1. bare C54-TiSi2(001), Ti atom (in C6H18N3Ti; bonded to 3 N and H, and to 2 Si of the surface) of reacted TiCp(NMe2)3 (split into C6H18N3Ti (on Si and Ti) and C5H5 (on Ti)), coverage 0.64 per nm²: r²SCAN on r²SCAN+rVV10 geometries (remark: the thin slab distorts; the surface is metastable, as it has a lower form; other products may be lower) Bader effective charge of titanium in the ground state 1.67 e, atoms-in-molecules (AIM) charge on Ti with the core vacancy present and its charge counted 1.28 e, increase in the adsorbate's Bader electron population with the core hole (an overestimate of the charge transfer) 1.22
2. TiN(100) (clean surface), surface Ti atom (bonded to 5 N, and to N of the adsorbate; 0.1 Å below the adsorbate-free surface's top heavy atom; one of 2 alike) beside the adsorbed product of the step SiH2(NEt2)2 → SiH2(NEt2)* + NEt2*, adsorbate coverage of 0.86 per nm²: r²SCAN on r²SCAN+rVV10 geometries (remark: the program warned about the relaxation's electronic state; the product may have lower forms) Bader effective charge of titanium in the ground state 1.82 e, atoms-in-molecules (AIM) charge on Ti with the core vacancy present and its charge counted 1.44 e, range of initial-state Ti 2p3/2 core-level shifts among like atoms (max − min) 0.29 eV
3. surface-hydroxylated anatase TiO₂(001) (4.7 OH_t/nm²), surface Ti atom (bonded to 5 O, and to Cl of the adsorbate; 1.6 Å below the adsorbate-free surface's top heavy atom; one of 3 alike) beside intact adsorbed ZrCl4, adsorbate coverage of 0.78 per nm²: r²SCAN on r²SCAN+rVV10 geometries (remark: the real surface's full reconstruction is left out) Bader effective charge of titanium in the ground state 2.29 e, range of initial-state Ti 2p3/2 core-level shifts among like atoms (max − min) 0.12 eV
4. 2H-MoS₂ (P6₃/mmc), Ti_Mo–Hᵢ center, 2H polytype, at the measured lattice, charge -1, atom: Ti with 6 S at 2.39 to 2.42 Å, part of the defect: DFT (r2SCAN) ground-state partial charge on titanium from Bader analysis 1.58 e